First-principles data

| Formula | Symmetry | System | Functional | Remark | O vacancy migration barrier along the lowest-energy path [eV] |
|---|---|---|---|---|---|
| Th2O3Te | P4/nmm | ion: O, by: vacancy, directions: 1 | r2SCAN+rVV10 (on a learned potential's structures, which DFT didn't relax again where its forces were small, with any size correction from that potential's own relaxations) | - | 0.69 |
| HfTi2O6 | I41/amd | ion: O, by: vacancy, directions: 1 | r2SCAN+rVV10 (on a learned potential's structures, which DFT didn't relax again where its forces were small, with any size correction from that potential's own relaxations) | - | 0.40 |
| ilmenite-type zinc metatitanate | R-3 | ion: O, by: vacancy, directions: 1 | r2SCAN (on a learned potential's structures, which DFT didn't relax again where its forces were small, with any size correction from that potential's own relaxations) | - | 0.78 |
| Ca2Hf7O16 | R-3 | - | r2SCAN (on a learned potential's structures, which DFT didn't relax again where its forces were small, with any size correction from that potential's own relaxations) | - | 1.32 |
| magnesium hafnate (MgHfO3) | R-3 | ion: O, by: vacancy, directions: 1 | r2SCAN (on a learned potential's structures, which DFT didn't relax again where its forces were small, with any size correction from that potential's own relaxations) | - | 0.90 |
| bismuth tetroxide (BiO2) | C2/c | ion: O, by: vacancy, directions: 1 | r2SCAN+rVV10 (on a learned potential's structures, which DFT didn't relax again where its forces were small, with any size correction from that potential's own relaxations) | here with no correction for the supercell's size | 0.46 |
| ilmenite cadmium titanium oxide | R-3 | ion: O, by: vacancy, directions: 1 | PBEsol (on a learned potential's structures, which DFT didn't relax again where its forces were small, with any size correction from that potential's own relaxations) | - | 0.77 |
| YbO | Fm-3m | - | r2SCAN (on a learned potential's structures, which DFT didn't relax again where its forces were small, with any size correction from that potential's own relaxations) | - | 2.74 |
| ThSn2O4 | I4/mmm | ion: O, by: vacancy, directions: 1 | r2SCAN+rVV10 (on a learned potential's structures, which DFT didn't relax again where its forces were small, with any size correction from that potential's own relaxations) | - | 0.09 |
| BaCoO2 | P3121 | ion: O, by: vacancy, directions: 1 | r2SCAN+U (on a learned potential's structures, which DFT didn't relax again where its forces were small, with any size correction from that potential's own relaxations) | here with no correction for the supercell's size | 0.61 |
| NaAg2SbO4 | P4122 | ion: O, by: vacancy, directions: 1 | r2SCAN (on a learned potential's structures, which DFT didn't relax again where its forces were small, with any size correction from that potential's own relaxations) | here with no correction for the supercell's size | 0.87 |
| Li4MoO5 | C2/c | ion: O, by: vacancy, directions: 1 | r2SCAN+U (on a learned potential's structures, which DFT didn't relax again where its forces were small, with any size correction from that potential's own relaxations) | - | 1.47 |
| BaMgO2 | P3121 | ion: O, by: vacancy, directions: 1 | r2SCAN+U (on a learned potential's structures, which DFT didn't relax again where its forces were small, with any size correction from that potential's own relaxations) | - | 1.06 |
| NaLi3MoO5 | P-1 | ion: O, by: vacancy, directions: 1 | r2SCAN+U (on a learned potential's structures, which DFT didn't relax again where its forces were small, with any size correction from that potential's own relaxations) | - | 1.65 |
| Sc6WO12 | R-3 | ion: O, by: vacancy, directions: 1 | r2SCAN (on a learned potential's structures, which DFT didn't relax again where its forces were small, with any size correction from that potential's own relaxations) | here with no correction for the supercell's size | 1.14 |